CrV2NbN4 (I-4m2) by PBEsol (remark: doubtful) => average volume per atom 9 Å^3/atom
orthorhombic SnSiC₂ (Pmm2) by r2SCAN+rVV10 => ρ_calc 4.681 g/cm^3, mean distance to the closest neighbouring atom 1.840 Å, a 2.616 Å, b-axis lattice constant 3.090 Å, unit-cell edge length c 7.497 Å, average Sn-site bond length (4 nearest neighbors) 2.482 Å
InCuSb (F-43m) by PBEsol => DOS near E_F (about ±0.2 eV) 0.436 states/eV per atom
tetragonal O (P4₂/mnm), at 4 GPa by SOGGA => energy at which optical absorption first reaches 10 per micrometre 6.034 eV, reflectivity at 589 nm 4.243 %, real refractive index (589 nm) 1.519, optical extinction coefficient at a wavelength of 589 nm 0.000, real refractive index (193 nm) 2.005, optical extinction coefficient at a wavelength of 193 nm 0.611; vs measured: O2 (solid) at ambient pressure: refractive index = 1.25 (4 K)
Ba2SnIn (Cm) by r2SCAN => average volume per atom 47 Å^3/atom
Hg3ZnSTe3 (R3m) by PBEsol => a 4.418 Å, unit-cell edge length c 43.38 Å, ρ_calc 7.349 g/cm^3, mean distance to the closest neighbouring atom 2.648 Å
hexagonal BaPdO₃ (P6₃mc) by PBEsol (remark: doubtful) => hole effective mass (harmonic mean over directions) 3.161 m_0
monoclinic Cs₂RbTl₃I₆ (C2/m), -3.6% biaxial strain in the (001) plane, other dimensions held by HSE06 => theoretical min. direct gap 3.896 eV, E(ε) − E(0) 10.45 meV atom⁻¹, average of the two in-plane principal stresses (tension taken as positive) -1.041 GPa
trigonal Pd₃Ga₂ (P3̄m1) by r2SCAN => ρ_calc 9.631 g/cm^3, mean distance to the closest neighbouring atom 2.530 Å, a 4.196 Å, unit-cell edge length c 5.188 Å, average Pd-site bond length (first coordination sphere) 2.740 Å
rhombohedral In₂AlGaSe₆ (R3m), -1.5% uniaxial strain along [11-20] by LDA => theoretical min. direct gap 0.447 eV
La2Zn6SiGe (Amm2) by r2SCAN => a 5.958 Å, b-axis lattice constant 5.966 Å, unit-cell edge length c 10.70 Å, ρ_calc 6.734 g/cm^3, mean distance to the closest neighbouring atom 2.634 Å
trigonal AgGaP₂Se₆ (P3̄1c) by evGW@r2SCAN => theoretical min. direct gap 1.843 eV; vs measured: AgGaP2Se6 (α, orthorhombic, Pbca): band gap = 2.6 eV